With DFT (r2SCAN), we obtain for an O atom (bonded to 2 Ga and 2 Zn; 2.48 Å from the defect) at interstitial H (charge -1; as H on metal; nearest metals In at 2.1 Å, In at 2.1 Å, Zn at 2.7 Å, Ga at 2.7 Å and In at 2.7 Å) in a-InGaZnO4 (remark: not checked against measurements; a learned potential made the glass; usually not the lowest form at this charge; without the cell's charged background, about 0.2 eV higher per unit of positive charge; with the core hole its sign may differ) an O 1s XPS binding energy shift (initial-state approximation) referenced to the mean of all O sites in the defect-free film of -0.18 eV and an initial-state O 1s core-level shift (CLS) from the same atom's binding energy in the pristine structure of -0.08 eV.